Computed values

Crystal  Symmetry  Functional  Remark  Excess enthalpy over a mechanical mixture of Fm-3m SnSe and Fm-3m GeSe [meV atom⁻¹]
tetragonal SnGeSe2  No. 123  rev-vdW-DF2  doubtful: the cell and its end members may not have kept one structure  29.39